Relaxed structures from a DFT study of the reaction O-SnMe(NMe2)2* + H2O → O-SnMe(NMe2)(OH)* + HNMe2 (co-reactant's ligand exchange; following O-H* + SnMe(NMe2)3 → O-SnMe(NMe2)2* + HNMe2; the grafted Sn is bonded to one O and one OH of the surface) on hydroxylated β-Ga2O3(010), with 5.8 terminal OH and 5.8 bridging OH per nm²

They can include metastable forms and reference structures, such as a clean host or a free molecule. Learned potentials proposed many of the starting structures, and made any amorphous part.

A slab (C3Ga48H41NO89Sn), relaxed in r2SCAN+rVV10 with the first 64 atoms held:
183
Lattice="11.595 0 0 -2.9132 11.8541 0 0 0 27.5" pbc="T T F"
H 0.086 2.013 6
H 5.876 2.017 6.003
H 3.481 5.823 6.08
H 9.279 5.826 6.08
H 0.776 6.104 6.14
H 6.575 6.106 6.142
H 3.143 9.469 6.338
H 8.938 9.467 6.337
O 2.661 6.245 6.366
O 8.458 6.245 6.366
O -0.102 5.953 6.536
O 5.697 5.956 6.538
O 2.764 10.25 6.752
O 8.56 10.249 6.75
O -0.211 1.915 6.909
O 5.583 1.913 6.912
H -0.789 7.461 7.334
H 5.008 7.463 7.335
H 4.661 0.448 7.402
H 10.461 0.448 7.402
H -1.98 11.414 7.382
H 3.818 11.414 7.382
H 4.384 3.201 7.571
H 10.173 3.206 7.567
Ga 0.117 4.928 8.009
Ga 5.914 4.929 8.009
Ga 2.827 6.977 7.999
Ga 8.624 6.977 8
O 1.466 0.061 8.066
O 7.262 0.062 8.067
O -1.32 7.886 8.054
O 4.476 7.888 8.054
O 1.3 11.826 8.138
O 7.098 11.827 8.137
O 1.547 3.789 8.156
O 7.344 3.789 8.156
O 4.306 3.982 8.152
O 10.102 3.982 8.155
O 1.374 8.075 8.206
O 7.172 8.075 8.206
Ga 1.709 9.922 8.244
Ga 7.506 9.922 8.244
Ga 1.116 1.959 8.26
Ga 6.912 1.959 8.261
Ga 2.921 4.041 9.534
Ga 8.717 4.042 9.535
Ga 4.236 1.048 9.644
Ga 10.034 1.049 9.644
O 2.686 2.036 9.598
O 8.483 2.036 9.598
O 0.06 5.902 9.586
O 5.857 5.903 9.587
O 2.857 5.961 9.554
O 8.654 5.961 9.554
Ga -0.03 7.827 9.558
Ga 5.768 7.827 9.558
O 0.17 9.834 9.603
O 5.967 9.835 9.604
Ga -1.381 10.825 9.586
Ga 4.416 10.825 9.586
O 2.834 9.941 9.747
O 8.632 9.941 9.747
O 0.026 1.931 9.768
O 5.823 1.93 9.769
O -1.288 7.876 11.041
O 1.538 3.853 11.132
O 7.341 3.852 11.142
O 4.146 3.98 11.05
O 9.939 3.98 11.073
Ga -0.046 4.841 11.076
Ga 5.764 4.839 11.073
Ga 2.906 6.999 11.073
Ga 8.694 7.005 11.065
O 4.51 7.881 11.056
O 1.333 8.006 11.137
O 7.127 8.011 11.14
O 4.396 11.824 11.146
O 4.277 0.048 11.185
O 10.071 0.045 11.184
Ga 1.324 1.872 11.22
Ga 7.129 1.884 11.213
Ga 1.549 9.991 11.204
Ga 7.348 9.985 11.211
O -1.4 11.818 11.154
Ga 2.965 4.047 12.556
Ga 8.793 4.051 12.628
O 0.037 5.884 12.592
O 5.831 5.891 12.582
O 2.83 5.969 12.601
O 8.612 5.968 12.584
Ga -0.108 7.805 12.558
Ga 5.67 7.809 12.597
O 0.1 9.805 12.636
O 5.896 9.798 12.641
Ga 4.35 1.079 12.716
Ga 10.15 1.065 12.721
O 0.162 1.935 12.74
O 5.964 1.938 12.738
O 2.763 2.057 12.658
O 8.573 2.059 12.658
O 2.717 9.93 12.73
O 8.513 9.948 12.739
Ga -1.471 10.814 12.706
Ga 4.328 10.804 12.683
O 4.266 3.949 13.999
O -1.387 7.886 14.01
O 9.996 4.03 14.126
Ga 5.85 4.847 14.088
Ga 0.01 4.863 14.118
Ga 2.847 6.993 14.131
Ga 8.628 6.988 14.097
O 4.441 7.864 14.101
O 1.271 7.961 14.147
O 7.077 7.976 14.145
O 4.267 0.036 14.234
O 10.072 0.03 14.239
Ga 7.24 1.902 14.216
O 1.596 3.893 14.178
O 7.416 3.902 14.197
Ga 1.443 9.963 14.199
Ga 7.238 9.972 14.217
O 4.375 11.82 14.22
Ga 1.404 1.9 14.26
O -1.426 11.833 14.26
Ga 3.173 4.014 15.495
Ga -0.256 7.87 15.508
O 8.575 2.128 15.641
O 2.792 5.87 15.626
O 5.787 5.891 15.564
O 0.107 5.989 15.597
Ga 5.674 7.847 15.611
O 0.063 9.72 15.582
O 5.834 9.728 15.603
O 0.06 1.931 15.668
O 5.904 1.918 15.694
O 2.821 2.179 15.655
O 8.709 5.993 15.664
O 2.733 9.866 15.725
O 8.54 9.892 15.732
Ga 4.247 1.036 15.787
Ga 10.026 1.03 15.794
Ga 8.832 4.023 15.756
Ga -1.404 10.801 15.796
Ga 4.371 10.789 15.753
H -0.124 2.793 16.121
H -0.313 5.474 16.327
H 3.289 6.364 16.337
H 9.306 6.484 16.287
H 6.471 1.499 16.376
H 2.181 10.256 16.436
H 8.002 10.27 16.464
O 10.495 4.002 16.771
O 4.346 7.325 17.035
O 4.271 4.189 17.098
H 7.784 7.505 17.063
O -1.285 7.606 17.052
O 10.192 0.026 17.296
O 4.407 0.059 17.31
O 6.845 7.537 17.279
O 4.337 11.779 17.285
Sn 5.878 5.659 17.545
H -1.565 8.423 17.477
O -1.243 11.488 17.456
N 7.642 4.348 17.647
H 0.874 0.112 17.715
H 4.149 3.468 17.725
H 10.412 3.86 17.715
H 4.151 7.981 17.71
H 0.595 11.741 17.652
H 3.465 11.702 17.703
H 6.403 11.703 17.668
H 6.354 2.671 17.821
H 9.056 5.877 18.187
H 8.03 2.345 18.251
C 7.231 3.089 18.306
C 8.512 5.045 18.628
H 9.236 4.345 19.059
H 6.992 3.256 19.363
H 7.931 5.422 19.48
C 5.271 5.774 19.596
H 4.187 5.872 19.594
H 5.722 6.66 20.041
H 5.556 4.89 20.163

A slab (C3Ga48H41NO89Sn), relaxed in r2SCAN+rVV10 with the first 64 atoms held:
183
Lattice="11.595 0 0 -2.9132 11.8541 0 0 0 27.5" pbc="T T F"
H 0.086 2.013 6
H 5.876 2.017 6.003
H 3.481 5.823 6.08
H 9.279 5.826 6.08
H 0.776 6.104 6.14
H 6.575 6.106 6.142
H 3.143 9.469 6.338
H 8.938 9.467 6.337
O 2.661 6.245 6.366
O 8.458 6.245 6.366
O -0.102 5.953 6.536
O 5.697 5.956 6.538
O 2.764 10.25 6.752
O 8.56 10.249 6.75
O -0.211 1.915 6.909
O 5.583 1.913 6.912
H -0.789 7.461 7.334
H 5.008 7.463 7.335
H 4.661 0.448 7.402
H 10.461 0.448 7.402
H -1.98 11.414 7.382
H 3.818 11.414 7.382
H 4.384 3.201 7.571
H 10.173 3.206 7.567
Ga 0.117 4.928 8.009
Ga 5.914 4.929 8.009
Ga 2.827 6.977 7.999
Ga 8.624 6.977 8
O 1.466 0.061 8.066
O 7.262 0.062 8.067
O -1.32 7.886 8.054
O 4.476 7.888 8.054
O 1.3 11.826 8.138
O 7.098 11.827 8.137
O 1.547 3.789 8.156
O 7.344 3.789 8.156
O 4.306 3.982 8.152
O 10.102 3.982 8.155
O 1.374 8.075 8.206
O 7.172 8.075 8.206
Ga 1.709 9.922 8.244
Ga 7.506 9.922 8.244
Ga 1.116 1.959 8.26
Ga 6.912 1.959 8.261
Ga 2.921 4.041 9.534
Ga 8.717 4.042 9.535
Ga 4.236 1.048 9.644
Ga 10.034 1.049 9.644
O 2.686 2.036 9.598
O 8.483 2.036 9.598
O 0.06 5.902 9.586
O 5.857 5.903 9.587
O 2.857 5.961 9.554
O 8.654 5.961 9.554
Ga -0.03 7.827 9.558
Ga 5.768 7.827 9.558
O 0.17 9.834 9.603
O 5.967 9.835 9.604
Ga -1.381 10.825 9.586
Ga 4.416 10.825 9.586
O 2.834 9.941 9.747
O 8.632 9.941 9.747
O 0.026 1.931 9.768
O 5.823 1.93 9.769
O 1.536 3.856 11.133
O 7.34 3.851 11.139
O 4.147 3.98 11.051
O 9.938 3.98 11.074
Ga -0.048 4.847 11.083
Ga 5.764 4.839 11.072
Ga 2.903 7.001 11.071
Ga 8.701 7.009 11.061
O -1.281 7.877 11.052
O 4.51 7.881 11.054
O 1.333 8.006 11.139
O 7.129 8.012 11.137
O 4.397 11.822 11.147
O 4.274 0.047 11.184
O 10.072 0.043 11.182
Ga 1.32 1.875 11.22
Ga 7.13 1.882 11.212
Ga 1.546 9.988 11.203
Ga 7.349 9.986 11.211
O -1.403 11.821 11.153
Ga 2.962 4.049 12.553
Ga 8.786 4.051 12.625
O 0.034 5.885 12.603
O 5.832 5.889 12.584
O 2.83 5.969 12.599
O 8.62 5.972 12.576
Ga -0.105 7.809 12.583
Ga 5.676 7.807 12.585
O 0.101 9.809 12.629
O 5.896 9.796 12.648
Ga 4.344 1.078 12.713
Ga 10.148 1.063 12.719
O 0.155 1.94 12.739
O 5.962 1.929 12.734
O 2.758 2.062 12.659
O 8.571 2.055 12.654
O 2.717 9.927 12.729
O 8.515 9.947 12.737
Ga -1.469 10.816 12.705
Ga 4.326 10.802 12.684
O 4.257 3.956 14.004
O -1.377 7.905 14.045
O 9.982 4.04 14.128
Ga 5.849 4.84 14.086
Ga -0.002 4.876 14.139
Ga 2.835 7 14.123
Ga 8.65 6.994 14.088
O 4.441 7.854 14.091
O 7.083 7.972 14.134
O 4.277 0.04 14.232
O 10.059 0.028 14.236
Ga 7.234 1.893 14.212
O 1.585 3.898 14.187
O 7.401 3.881 14.177
O 1.265 7.96 14.151
Ga 1.439 9.961 14.195
Ga 7.247 9.97 14.219
O 4.374 11.808 14.23
Ga 1.395 1.903 14.26
O -1.427 11.842 14.252
Ga 3.149 4.015 15.487
O 8.561 2.123 15.639
O 2.792 5.878 15.627
O 5.78 5.877 15.577
O 0.077 5.99 15.617
O 8.726 5.97 15.619
Ga 5.68 7.827 15.569
Ga -0.275 7.876 15.581
O 0.074 9.75 15.553
O 5.845 9.701 15.634
O 0.058 1.921 15.673
O 5.897 1.933 15.696
O 2.818 2.18 15.658
Ga 8.826 4.021 15.745
O 2.744 9.845 15.722
O 8.535 9.926 15.728
Ga 4.246 1.035 15.784
Ga 10.017 1.033 15.789
Ga -1.397 10.804 15.788
Ga 4.378 10.773 15.76
H -0.14 2.782 16.131
H -0.399 5.51 16.331
H 3.286 6.364 16.335
H 8.234 6.475 16.31
H 6.469 1.53 16.38
H 2.187 10.219 16.434
H 8.005 10.332 16.451
O 10.473 3.951 16.768
O 4.239 4.189 17.12
O 4.402 7.333 17.051
O 7.052 7.35 17.106
O 10.161 0.017 17.29
O 4.422 0.087 17.323
O -0.979 7.784 17.271
O 4.343 11.742 17.306
O -1.217 11.496 17.449
N 7.631 4.366 17.647
Sn 5.832 5.62 17.558
H 0.922 0.158 17.702
H 4.147 3.435 17.711
H 10.391 3.844 17.717
H 4.162 8.001 17.7
H 7.374 8.023 17.713
H -0.922 8.639 17.709
H 3.453 11.701 17.692
H 6.363 11.722 17.655
H 0.608 11.755 17.654
H 6.384 2.659 17.868
H 9.082 5.895 18.098
H 8.074 2.378 18.266
C 7.261 3.106 18.329
C 8.524 5.098 18.586
H 9.233 4.402 19.046
H 7.039 3.28 19.389
H 7.957 5.525 19.425
C 5.287 5.808 19.622
H 4.203 5.896 19.645
H 5.738 6.709 20.036
H 5.599 4.944 20.206

A slab (C3Ga48H41NO89Sn), relaxed in r2SCAN+rVV10 with the first 64 atoms held:
183
Lattice="11.595 0 0 -2.9132 11.8541 0 0 0 27.5" pbc="T T F"
H 0.086 2.013 6
H 5.876 2.017 6.003
H 3.481 5.823 6.08
H 9.279 5.826 6.08
H 0.776 6.104 6.14
H 6.575 6.106 6.142
H 3.143 9.469 6.338
H 8.938 9.467 6.337
O 2.661 6.245 6.366
O 8.458 6.245 6.366
O -0.102 5.953 6.536
O 5.697 5.956 6.538
O 2.764 10.25 6.752
O 8.56 10.249 6.75
O -0.211 1.915 6.909
O 5.583 1.913 6.912
H -0.789 7.461 7.334
H 5.008 7.463 7.335
H 4.661 0.448 7.402
H 10.461 0.448 7.402
H -1.98 11.414 7.382
H 3.818 11.414 7.382
H 4.384 3.201 7.571
H 10.173 3.206 7.567
Ga 0.117 4.928 8.009
Ga 5.914 4.929 8.009
Ga 2.827 6.977 7.999
Ga 8.624 6.977 8
O 1.466 0.061 8.066
O 7.262 0.062 8.067
O -1.32 7.886 8.054
O 4.476 7.888 8.054
O 1.3 11.826 8.138
O 7.098 11.827 8.137
O 1.547 3.789 8.156
O 7.344 3.789 8.156
O 4.306 3.982 8.152
O 10.102 3.982 8.155
O 1.374 8.075 8.206
O 7.172 8.075 8.206
Ga 1.709 9.922 8.244
Ga 7.506 9.922 8.244
Ga 1.116 1.959 8.26
Ga 6.912 1.959 8.261
Ga 2.921 4.041 9.534
Ga 8.717 4.042 9.535
Ga 4.236 1.048 9.644
Ga 10.034 1.049 9.644
O 2.686 2.036 9.598
O 8.483 2.036 9.598
O 0.06 5.902 9.586
O 5.857 5.903 9.587
O 2.857 5.961 9.554
O 8.654 5.961 9.554
Ga -0.03 7.827 9.558
Ga 5.768 7.827 9.558
O 0.17 9.834 9.603
O 5.967 9.835 9.604
Ga -1.381 10.825 9.586
Ga 4.416 10.825 9.586
O 2.834 9.941 9.747
O 8.632 9.941 9.747
O 0.026 1.931 9.768
O 5.823 1.93 9.769
O 4.154 3.974 11.046
O -1.288 7.88 11.043
O 1.538 3.847 11.126
O 7.341 3.859 11.136
O 9.939 3.988 11.065
Ga -0.04 4.841 11.07
Ga 5.763 4.848 11.082
Ga 2.912 7.008 11.066
Ga 8.695 7.005 11.071
O 4.519 7.88 11.062
O 1.335 8.011 11.143
O 7.127 8.01 11.145
O 4.393 11.821 11.149
O 4.277 0.045 11.182
O 10.068 0.039 11.181
Ga 1.321 1.868 11.217
Ga 7.131 1.882 11.212
Ga 1.548 9.989 11.205
Ga 7.349 9.981 11.214
O -1.402 11.815 11.154
Ga 2.975 4.037 12.548
O 2.766 2.054 12.648
O 8.565 2.062 12.648
Ga 8.774 4.064 12.597
O 0.047 5.895 12.579
O 5.838 5.892 12.598
O 2.828 5.953 12.575
O 8.623 5.987 12.604
Ga -0.119 7.814 12.564
Ga 5.681 7.809 12.624
O 0.096 9.807 12.638
Ga 4.351 1.08 12.707
Ga 10.136 1.056 12.722
O 0.153 1.918 12.734
O 5.963 1.941 12.736
O 5.893 9.799 12.655
O 2.71 9.944 12.741
O 8.51 9.93 12.744
Ga -1.483 10.809 12.706
Ga 4.327 10.804 12.69
O 4.282 3.952 14.009
O -1.37 7.88 14.043
O 1.594 3.868 14.134
O 10.016 4.006 14.068
Ga 0.025 4.853 14.083
Ga 5.845 4.894 14.131
Ga 2.844 6.96 14.108
Ga 8.622 7.02 14.125
O 4.429 7.847 14.08
O 10.067 0.008 14.235
O 4.273 0.061 14.236
Ga 1.396 1.895 14.245
Ga 7.226 1.914 14.213
O 7.41 3.922 14.173
O 1.293 7.971 14.168
O 7.053 7.967 14.194
Ga 7.216 9.934 14.232
Ga 1.437 9.985 14.202
O 4.368 11.833 14.222
O -1.427 11.838 14.253
Ga 3.143 4.011 15.473
Ga -0.192 7.857 15.519
O 8.589 2.111 15.598
Ga 8.888 4.008 15.639
O 2.748 5.822 15.579
O 0.08 5.94 15.565
O 0.068 9.738 15.558
O 5.804 9.723 15.647
O 0.054 1.942 15.671
O 5.913 1.943 15.745
O 2.803 2.182 15.657
O 5.741 5.909 15.66
O 8.698 5.982 15.684
O 8.538 9.919 15.714
Ga 10.033 1.016 15.782
Ga 4.248 1.067 15.783
Ga 5.444 7.858 15.761
O 2.707 9.981 15.781
Ga -1.398 10.799 15.785
Ga 4.384 10.845 15.775
H -0.104 2.772 16.178
H -0.322 5.445 16.316
H 9.324 6.384 16.321
H 3.177 6.456 16.277
H 6.46 1.448 16.403
H 8.011 10.304 16.449
H 2.147 10.457 16.446
H 3.209 8.403 16.611
O 10.405 4.017 16.821
O 3.812 7.659 16.769
H 8.268 7.796 17.024
O 4.214 4.167 17.116
O 7.551 4.109 17.186
O -0.991 7.598 17.154
O 7.249 0.049 17.279
O 10.188 0.011 17.288
O 4.387 0.059 17.294
H 7.323 3.184 17.355
O -1.24 11.473 17.454
Sn 5.959 5.354 17.569
H -1.165 8.418 17.627
H 0.569 11.735 17.619
H 0.892 0.122 17.712
H 10.152 3.982 17.747
N 6.3 7.493 17.727
H 6.399 11.757 17.684
H 4.038 3.468 17.756
H 3.51 11.732 17.755
C 7.693 7.908 17.929
H 7.712 8.969 18.202
H 8.185 7.352 18.739
H 5.465 9.137 18.749
H 4.527 7.652 18.904
C 5.537 8.049 18.864
C 5.729 4.818 19.637
H 5.754 3.731 19.717
H 6.059 7.844 19.806
H 4.784 5.198 20.019
H 6.554 5.241 20.206

A slab (C3Ga48H41NO89Sn), relaxed in r2SCAN+rVV10 with the first 64 atoms held:
183
Lattice="11.595 0 0 -2.9132 11.8541 0 0 0 27.5" pbc="T T F"
H 0.086 2.013 6
H 5.876 2.017 6.003
H 3.481 5.823 6.08
H 9.279 5.826 6.08
H 0.776 6.104 6.14
H 6.575 6.106 6.142
H 3.143 9.469 6.338
H 8.938 9.467 6.337
O 2.661 6.245 6.366
O 8.458 6.245 6.366
O -0.102 5.953 6.536
O 5.697 5.956 6.538
O 2.764 10.25 6.752
O 8.56 10.249 6.75
O -0.211 1.915 6.909
O 5.583 1.913 6.912
H -0.789 7.461 7.334
H 5.008 7.463 7.335
H 4.661 0.448 7.402
H 10.461 0.448 7.402
H -1.98 11.414 7.382
H 3.818 11.414 7.382
H 4.384 3.201 7.571
H 10.173 3.206 7.567
Ga 0.117 4.928 8.009
Ga 5.914 4.929 8.009
Ga 2.827 6.977 7.999
Ga 8.624 6.977 8
O 1.466 0.061 8.066
O 7.262 0.062 8.067
O -1.32 7.886 8.054
O 4.476 7.888 8.054
O 1.3 11.826 8.138
O 7.098 11.827 8.137
O 1.547 3.789 8.156
O 7.344 3.789 8.156
O 4.306 3.982 8.152
O 10.102 3.982 8.155
O 1.374 8.075 8.206
O 7.172 8.075 8.206
Ga 1.709 9.922 8.244
Ga 7.506 9.922 8.244
Ga 1.116 1.959 8.26
Ga 6.912 1.959 8.261
Ga 2.921 4.041 9.534
Ga 8.717 4.042 9.535
Ga 4.236 1.048 9.644
Ga 10.034 1.049 9.644
O 2.686 2.036 9.598
O 8.483 2.036 9.598
O 0.06 5.902 9.586
O 5.857 5.903 9.587
O 2.857 5.961 9.554
O 8.654 5.961 9.554
Ga -0.03 7.827 9.558
Ga 5.768 7.827 9.558
O 0.17 9.834 9.603
O 5.967 9.835 9.604
Ga -1.381 10.825 9.586
Ga 4.416 10.825 9.586
O 2.834 9.941 9.747
O 8.632 9.941 9.747
O 0.026 1.931 9.768
O 5.823 1.93 9.769
O -1.288 7.876 11.041
O 1.538 3.853 11.132
O 7.341 3.852 11.141
O 4.146 3.981 11.05
O 9.938 3.98 11.073
Ga -0.046 4.84 11.076
Ga 5.764 4.839 11.073
Ga 2.906 6.999 11.073
Ga 8.694 7.005 11.065
O 4.51 7.881 11.056
O 1.333 8.006 11.137
O 7.127 8.011 11.139
O 4.396 11.824 11.145
O 4.277 0.048 11.185
O 10.071 0.045 11.183
Ga 1.324 1.872 11.22
Ga 7.129 1.884 11.213
Ga 1.549 9.991 11.204
Ga 7.348 9.986 11.211
O -1.4 11.818 11.154
Ga 2.965 4.047 12.557
Ga 8.793 4.051 12.629
O 0.037 5.884 12.592
O 5.831 5.891 12.582
O 2.83 5.97 12.601
O 8.612 5.968 12.584
Ga -0.108 7.805 12.558
Ga 5.67 7.809 12.597
O 0.1 9.806 12.636
O 5.896 9.799 12.64
Ga 4.351 1.079 12.716
Ga 10.15 1.065 12.721
O 0.162 1.934 12.739
O 5.964 1.938 12.737
O 2.763 2.057 12.657
O 8.573 2.059 12.657
O 2.717 9.93 12.73
O 8.513 9.948 12.739
Ga -1.471 10.815 12.706
Ga 4.328 10.804 12.683
O 4.266 3.949 13.999
O -1.387 7.887 14.01
O 9.996 4.029 14.126
Ga 5.85 4.848 14.089
Ga 0.01 4.862 14.118
Ga 2.848 6.994 14.131
Ga 8.629 6.989 14.097
O 4.441 7.864 14.101
O 1.271 7.961 14.147
O 7.077 7.977 14.144
O 4.267 0.036 14.234
O 10.072 0.03 14.239
Ga 7.24 1.902 14.216
O 1.596 3.893 14.177
O 7.416 3.902 14.196
Ga 1.443 9.964 14.199
Ga 7.238 9.972 14.217
O 4.374 11.82 14.22
Ga 1.404 1.9 14.26
O -1.426 11.832 14.26
Ga 3.173 4.014 15.495
Ga -0.255 7.87 15.508
O 8.575 2.128 15.641
O 2.792 5.87 15.626
O 5.788 5.892 15.564
O 0.107 5.988 15.596
Ga 5.675 7.847 15.611
O 0.064 9.72 15.582
O 5.835 9.728 15.602
O 0.06 1.931 15.668
O 5.903 1.92 15.693
O 2.821 2.179 15.654
O 8.71 5.993 15.663
O 2.734 9.865 15.724
O 8.541 9.89 15.731
Ga 4.248 1.036 15.787
Ga 10.026 1.03 15.794
Ga 8.832 4.023 15.757
Ga -1.404 10.801 15.796
Ga 4.371 10.79 15.754
H -0.123 2.793 16.121
H -0.313 5.473 16.326
H 3.288 6.363 16.338
H 9.305 6.484 16.288
H 6.471 1.507 16.377
H 2.182 10.249 16.437
H 8.003 10.264 16.464
O 10.495 4.002 16.77
O 4.348 7.324 17.036
O 4.27 4.19 17.098
H 7.786 7.511 17.07
O -1.28 7.607 17.054
O 10.191 0.029 17.297
O 4.408 0.063 17.312
O 6.846 7.539 17.28
O 4.338 11.777 17.287
Sn 5.879 5.661 17.546
H -1.547 8.422 17.489
O -1.243 11.486 17.457
N 7.642 4.349 17.645
H 0.872 0.107 17.718
H 4.146 3.473 17.729
H 10.413 3.862 17.715
H 4.159 7.979 17.714
H 0.596 11.744 17.654
H 3.464 11.703 17.702
H 6.402 11.706 17.67
H 6.349 2.673 17.824
H 8.026 2.344 18.249
H 9.062 5.873 18.185
C 7.229 3.09 18.306
C 8.513 5.044 18.627
H 9.233 4.342 19.062
H 6.993 3.258 19.363
H 7.932 5.426 19.476
C 5.272 5.774 19.598
H 4.189 5.876 19.597
H 5.727 6.657 20.044
H 5.555 4.888 20.163

A slab (C3Ga48H41NO89Sn), relaxed in r2SCAN+rVV10 with the first 64 atoms held:
183
Lattice="11.595 0 0 -2.9132 11.8541 0 0 0 27.5" pbc="T T F"
H 0.086 2.013 6
H 5.876 2.017 6.003
H 3.481 5.823 6.08
H 9.279 5.826 6.08
H 0.776 6.104 6.14
H 6.575 6.106 6.142
H 3.143 9.469 6.338
H 8.938 9.467 6.337
O 2.661 6.245 6.366
O 8.458 6.245 6.366
O -0.102 5.953 6.536
O 5.697 5.956 6.538
O 2.764 10.25 6.752
O 8.56 10.249 6.75
O -0.211 1.915 6.909
O 5.583 1.913 6.912
H -0.789 7.461 7.334
H 5.008 7.463 7.335
H 4.661 0.448 7.402
H 10.461 0.448 7.402
H -1.98 11.414 7.382
H 3.818 11.414 7.382
H 4.384 3.201 7.571
H 10.173 3.206 7.567
Ga 0.117 4.928 8.009
Ga 5.914 4.929 8.009
Ga 2.827 6.977 7.999
Ga 8.624 6.977 8
O 1.466 0.061 8.066
O 7.262 0.062 8.067
O -1.32 7.886 8.054
O 4.476 7.888 8.054
O 1.3 11.826 8.138
O 7.098 11.827 8.137
O 1.547 3.789 8.156
O 7.344 3.789 8.156
O 4.306 3.982 8.152
O 10.102 3.982 8.155
O 1.374 8.075 8.206
O 7.172 8.075 8.206
Ga 1.709 9.922 8.244
Ga 7.506 9.922 8.244
Ga 1.116 1.959 8.26
Ga 6.912 1.959 8.261
Ga 2.921 4.041 9.534
Ga 8.717 4.042 9.535
Ga 4.236 1.048 9.644
Ga 10.034 1.049 9.644
O 2.686 2.036 9.598
O 8.483 2.036 9.598
O 0.06 5.902 9.586
O 5.857 5.903 9.587
O 2.857 5.961 9.554
O 8.654 5.961 9.554
Ga -0.03 7.827 9.558
Ga 5.768 7.827 9.558
O 0.17 9.834 9.603
O 5.967 9.835 9.604
Ga -1.381 10.825 9.586
Ga 4.416 10.825 9.586
O 2.834 9.941 9.747
O 8.632 9.941 9.747
O 0.026 1.931 9.768
O 5.823 1.93 9.769
O 4.148 3.98 11.047
O -1.289 7.873 11.039
O 7.338 3.848 11.144
O 1.539 3.852 11.132
O 9.939 3.977 11.072
Ga -0.046 4.839 11.077
Ga 5.765 4.839 11.071
Ga 2.906 6.997 11.076
Ga 8.693 7.003 11.067
O 4.507 7.886 11.052
O 1.333 8.004 11.136
O 7.128 8.016 11.14
O 4.394 11.826 11.146
O 4.279 0.047 11.187
O 10.07 0.046 11.182
Ga 1.326 1.872 11.218
Ga 7.127 1.885 11.217
Ga 1.551 9.989 11.205
Ga 7.348 9.988 11.212
O -1.397 11.818 11.151
Ga 2.969 4.045 12.554
Ga 8.798 4.046 12.63
O 0.037 5.878 12.596
O 5.834 5.904 12.57
O 2.831 5.965 12.604
O 8.607 5.961 12.582
Ga -0.109 7.799 12.556
Ga 5.665 7.822 12.592
O 0.105 9.799 12.635
O 5.892 9.808 12.648
Ga 4.348 1.069 12.724
Ga 10.15 1.066 12.719
O 0.163 1.933 12.738
O 5.964 1.924 12.749
O 2.766 2.056 12.656
O 8.571 2.057 12.66
O 2.721 9.928 12.731
O 8.514 9.96 12.739
Ga -1.463 10.811 12.701
Ga 4.324 10.815 12.687
O 4.282 3.955 13.983
O -1.4 7.889 13.991
O 10.01 4.009 14.122
Ga 0.016 4.864 14.128
Ga 5.859 4.868 14.075
Ga 2.844 6.973 14.146
Ga 8.618 6.979 14.1
O 1.27 7.946 14.15
O 4.436 7.857 14.099
O 7.084 7.999 14.132
O 4.276 0.016 14.238
O 10.063 0.033 14.238
Ga 7.237 1.91 14.225
O 1.602 3.89 14.182
O 7.406 3.891 14.196
Ga 1.447 9.938 14.2
Ga 7.252 9.977 14.224
O -1.415 11.836 14.247
O 4.364 11.827 14.235
Ga 1.405 1.901 14.254
Ga 3.203 3.997 15.492
O 5.858 5.931 15.542
Ga -0.298 7.863 15.507
O 8.566 2.135 15.648
O 2.832 2.165 15.636
O 0.119 5.995 15.61
O 8.719 5.957 15.627
Ga 5.688 7.847 15.59
O 0.056 9.706 15.577
O 5.842 9.724 15.629
O 0.071 1.909 15.683
O 2.815 5.839 15.651
O 2.736 9.845 15.732
Ga 4.217 0.981 15.805
Ga 10.018 1.037 15.79
O 5.876 1.915 15.762
Ga 8.857 4.029 15.76
O 8.543 9.944 15.759
Ga -1.386 10.818 15.791
Ga 4.367 10.775 15.752
H -0.112 2.775 16.134
H -0.324 5.48 16.326
H 3.341 6.362 16.332
H 9.204 6.521 16.301
H 6.454 1.435 16.401
H 2.182 10.257 16.434
H 8.006 10.37 16.469
H 5.061 3.276 16.753
O 10.523 3.981 16.768
O 4.496 4.042 16.978
O 4.334 7.318 17.001
O -1.388 7.608 17.001
O 6.95 7.476 17.205
H -1.956 8.365 17.184
O 10.138 0.019 17.288
O 1.522 11.823 17.296
O 4.32 11.787 17.276
O -1.184 11.58 17.413
Sn 5.917 5.62 17.515
H 1.039 0.372 17.595
H 3.998 7.964 17.629
H 6.333 11.737 17.642
H 10.441 3.868 17.717
N 7.701 4.359 17.667
H 0.627 11.677 17.662
H 3.453 11.683 17.702
H 6.567 2.563 17.906
H 6.821 8.144 17.887
H 9.019 5.992 18.144
H 8.25 2.439 18.382
C 7.38 3.102 18.377
C 8.549 5.132 18.612
H 9.324 4.488 19.041
H 7.095 3.298 19.418
H 7.961 5.482 19.471
H 4.142 5.716 19.493
C 5.229 5.749 19.537
H 5.554 6.689 19.981
H 5.59 4.915 20.136
